Computed values

Formula, Space group, System, Method, Remark, Result
HfSiO4, I41/amd, "Si on Hf's site next to Ti on Hf's site, charge +1, spin 1/2, about C1 symmetry", DD-PBE0 on HSE06 geometries, -, summed spin population Σρ(Hf) -0.01 electrons; summed spin population Σρ(O) 1.03 electrons; summed spin population Σρ(Si) -0.01 electrons; summed spin population Σρ(Ti) 0.00 electrons
F_O defect in a-In-Ga-Zn-O with a cation ratio of In:Ga:Zn = 5:1:3, -, "per-site values, averaged", DFT-r2SCAN, "a learned potential made the glass; not checked against measurements; the sites that gave a value needn't be typical; some of the neutral vacancies are shallow in r2SCAN, and may ionise in a larger cell", "Fermi level, counted upwards from the conduction band minimum, at which the ion takes two electrons and parts into a neutral O vacancy and a distant ion (charge +1) 1.06 eV"
otherwise H-covered diamond(111), -, "reaction B(CH3)3(g) → B(CH3)2* + CH3* (dissociative adsorption) at two neighbouring top atoms (bare C and bare C), 0.88 nm² cell", r2SCAN+rVV10, a structure isn't fully relaxed; its electronic state is in doubt, "ZPE correction to the apparent activation barrier, measured from the separated reactants 0.07 eV; change in the pre-reaction adsorption energy on including ZPE 0.07 eV; zero-point energy correction to the reaction energy from the separated reactants to the product 0.22 eV"
amorphous In-Ga-O with In:Ga = 3:1, -, "In atom (bonded to 5 O; 3.41 Å from the defect) at interstitial H (charge -1; as H on metal; nearest metals In at 1.8 Å, In at 1.9 Å, Ga at 2.8 Å, In at 3.1 Å and In at 3.4 Å)", DFT-r2SCAN, "such values missed their lab check, which had only other elements; a learned potential made the glass; usually not the lowest form at this charge; the sign means little, as η is near 1", ¹¹⁵In C_Q -237 MHz; quadrupolar asymmetry 0.92
"amorphous mixed oxide of indium, gallium and zinc in the atomic proportions 2:1:2", -, "O atom (bonded to 2 In and 1 Ga; 2.91 Å from the defect) at interstitial H (charge -1; as a hydroxyl; nearest metals In at 2.6 Å, In at 2.7 Å, Ga at 2.7 Å, In at 2.8 Å and In at 3.0 Å)", DFT-r2SCAN, "such values missed their lab check; a learned potential made the glass; it may ionize in a larger cell; metals trap two of the electrons, and in HSE06 such forms are almost never as stable as charge +1; includes a lasting rearrangement of the glass", C_Q (e²qQ/h) of ¹⁷O 4.68 MHz; quadrupolar asymmetry 0.33
"amorphous mixed oxide of indium, gallium and zinc in the atomic proportions 10:1:1", -, "O atom (bonded to 4 In at 2.12 to 2.24 Å) (the lower in coupling of 2 such), defect-free, melt-quenched sample 5", LAK on r2SCAN geometries, such values missed their lab check; a learned potential made the glass, C_Q (e²qQ/h) of ¹⁷O -1.40 MHz
subsurface F migration toward the Si-terminated (112) surface of tetragonal-phase MoSi2, -, "initial state: most stable site 2.15–4.3 Å deep, final state: most stable subsurface site down to 2.15 Å, moving atom: the most weakly adsorbed of 8 F per cell (9.7 nm⁻²), others remain adsorbed", r2SCAN+rVV10 on rescaled rev-vdW-DF2 geometries, "not checked against measurements; a whole plane shifted sideways, so it may depend on the slab's size; a lower route may have been missed", "energy barrier for the entire pathway, neglecting zero-point vibrational energy 0.59 eV"
bare Co(0001), -, "ordered monolayer of the thiol C11H22S (R-SH → RS* + ½ H2, R = undec-10-enyl), 3.81 molecules per nm², 1 per cell", optB88-vdW on rev-vdW-DF2 geometries, this kind of calculation missed its lab check; such changes were mostly too negative; noisy by about 0.05 eV, ΔWF upon coating -1.60 eV
monoclinic HfO2, P21/c, "Ba on Hf's site next to W on Hf's site, in its lowest form at each charge", DFT-r2SCAN, the supercell may bias an open shell's anisotropy; not checked against measurements, "lowest of the three principal elastic dipole components, charge -2, Fermi level pinned to the VBM (positive = lattice dilation) 19.5 eV; median eigenvalue of P_ij for q = -2 and E_F = E_v (positive = lattice expansion) 23.9 eV; maximum eigenvalue of the elastic dipole tensor P_ij for q = -2 and E_F = E_VBM (positive = expansive) 35.6 eV"
Ir, Fm-3m, "randomly placed W atoms on Ir sites, 12.0 per 100 lattice sites", r2SCAN on PBEsol geometries, -, "electronic density of states at the Fermi energy, N(E_F) 0.77 states/(eV atom)"
"the aqueous conversion of [Ta(C2H4O2)(OH)4]⁻ (distorted octahedral, singlet, ligand bound by 2 alcohol O) to [TaO(C2H5O2)(OH)3(H2O)]⁻ (octahedral, singlet, ligand bound by 1 alcohol O, protonated at alcohol O)", -, "balanced by liquid water; ligand, in any protonation state: ethylene glycol", PBE0-D3(BJ)/SMD//B3LYP-D4 with no outer waters, not checked against measurements, ΔG° at 25 °C 21.6 kJ/mol
cassiterite (SnO2), -, "Sn-site Sc, total magnetic moment 1 μB for q = 0 and 0 μB for q = -1", DFT-r2SCAN, "depends on the cell's size; from an extrapolated curve; such barriers missed their lab check, and real ones can be far lower", "height of the crossing point above the initial-state minimum in the configuration coordinate diagram, electron capture at q = 0 1.21 eV"
"amorphous mixed oxide of indium, gallium and zinc in the atomic proportions 4:1:1", -, "O atom (bonded to 3 In; 3.69 Å from the defect) at an O vacancy with one H 4.1 Å away (charge -1; as H on metal; the missing O was bonded to 3 In and 1 Ga; the metals nearest to the vacant site are In at 1.6 Å, In at 1.7 Å, In at 2.5 Å, In at 3.3 Å and In at 3.4 Å)", LAK on r2SCAN geometries, "such values missed their lab check; a learned potential made the glass; it may ionize in a larger cell; metals trap two of the electrons, and in HSE06 such forms are almost never as stable as charge +1", C_Q (e²qQ/h) of ¹⁷O 5.31 MHz
the reaction Ni(acac)2* → Ni(CH3C(O)CHC(CH2)O)(acac)* + H* on Ni/Si-terminated NiSi(111) precovered with 2.6 H per nm², -, "1.54 nm² cell, acac: acetylacetonate", harmonic transition-state theory on optB88-vdW//rev-vdW-DF2, "the same calculation in rev-vdW-DF2 missed its lab check on clean surfaces' barriers; may be too fast, as any rise to the separated fragments isn't counted", "log10 of the forward rate constant in s⁻¹ at 200 °C -1.6; log10 of the forward rate constant in s⁻¹ at 300 °C 0.7; log10 of the forward rate constant in s⁻¹ at 400 °C 2.4; log10 of the reactive sticking coefficient at 300 °C, neglecting site blocking by the layer 0.0"
normal C-O bond in the near-interface region of the SiO2/4H-SiC(1-100) stack, -, "0.4 Å into the amorphous SiO2 from interface 1, total charge 0, reaction: C-O + H2O → C-OH + H-O", HISS, one path at one site in one model; may include a change elsewhere in the stack; the reactants have a lower arrangement; the products have a lower arrangement; not checked against measurements, reaction energy (negative = exothermic) 0.61 eV
AlN, -, "Al-site Ag, charge -1, spin 1/2, about C3v symmetry, nucleus: Ag with 4 N at 2.14 to 2.18 Å, part of the defect, 2.14 Å from the atom with the most spin", DFT-HSE06, -, integrated spin magnetization in the atom's Voronoi volume 0.316 electrons; s contribution to the site's PAW-sphere spin magnetisation -0.005 electrons; local p-channel spin population (PAW-sphere projection) 0.011 electrons; atomic d spin population ρ_d (PAW sphere) 0.290 electrons; f-orbital spin population in the atom's PAW sphere 0.001 electrons
bare monoclinic ZrO2(-111), -, "reaction InMe3 → InMe2* + Me* (dissociative adsorption), 1.33 nm² cell", r2SCAN+rVV10, not checked against measurements, "ΔE_ads of the pre-reaction complex (negative when bound) -1.49 eV; energy change on forming the product from the separated reactants -1.26 eV; energy of reaction from the separated reactants to the product, minimized over the sites tried -1.33 eV"
Ti3SiC2, P6_3/mmc, interstitial Sb diffusion, PBEsol on r2SCAN geometries, not checked against measurements; a lower path may be missing, migration energy in the (001) plane 1.63 eV; highest saddle-point energy along the Sb diffusion path relative to bulk Sb 2.95 eV
GaN(0001)–Al2O3 interface structure, -, Al atom (bonded to 4 O at 1.76 to 1.81 Å; 2.3 Å from the defect's centre; 4.7 Å into the amorphous Al2O3 from the interface at the Ga face (0001) of GaN) at interstitial H (charge +1; 2.6 Å into the amorphous Al2O3 from the interface at the Ga face (0001) of GaN) in a stack, DFT-HSE06, one small model of the interface; the glass has partly ordered, IAO partial charge on Al in the ground state 1.37 e
BH3 on acac-precovered Ru(10-15) (1.8 acac/nm²), -, "1.69 nm² cell, acac: acetylacetonate", optB88-vdW//rev-vdW-DF2, the same calculation in rev-vdW-DF2 missed its lab check on clean surfaces; the clean surface's cell may differ in width, ΔE_ads relative to the clean surface (positive = weaker adsorption) -0.10 eV
"one HCl molecule on a free-standing h-BN sheet one atomic layer thick with a hole made by removing 16 atoms in four pyrene-fused rings, its 10 edge atoms each bearing a single H", -, "inequivalent top and bottom sides of the relaxed defect, top assigned to one of them by convention", rev-vdW-DF2 on r2SCAN+rVV10 geometries, r2SCAN+rVV10 missed its lab check on the few such cases measured, "upper-side physisorption energy E_ads, negative for binding -0.244 eV"
"bare InP film surface, (110) orientation", -, "reaction Ti(NMe2)4 → Ti(NMe2)3* + NMe2* (dissociative adsorption), surface supercell of 1.47 nm²", HSE06-D3(BJ)//r2SCAN+rVV10, r2SCAN+rVV10 missed its lab check on barriers; a higher saddle may lie on the way; the saddle covers only a later part of the step; the saddle may be that of another motion, "surface reaction barrier from the adsorbed reactant, E_act 0.49 eV; apparent barrier referenced to separated reactants -1.26 eV; overall activation energy, largest rise from any state to a later one 0.49 eV"
Ga_Sc defect in the topmost plane of the Sc-terminated (010) surface of ScSi, -, axes c < a < b, RPBE on rescaled rev-vdW-DF2 geometries, "the same calculation in rev-vdW-DF2 missed its lab check on pure metals; run without spin, though it may be magnetic; reference state: run without spin, though it may be magnetic", segregation energy E_seg with respect to the same type of site at a depth of 4.8 Å (negative if this site is favoured) -1.05 eV
amorphous In-Ga-O with In:Ga = 2:1, -, "O atom (bonded to 4 In; 3.18 Å from the defect) at an O vacancy with one H 2.6 Å away (charge -1; as H on metal; the missing O was bonded to 2 In and 1 Ga; the metals nearest to the vacant site are In at 1.4 Å, In at 1.9 Å, Ga at 2.2 Å, In at 3.4 Å and In at 3.4 Å)", DFT-r2SCAN, "such values missed their lab check; a learned potential made the glass; metals trap two of the electrons, and in HSE06 such forms are almost never as stable as charge +1", C_Q (e²qQ/h) of ¹⁷O 1.84 MHz; quadrupolar asymmetry 0.53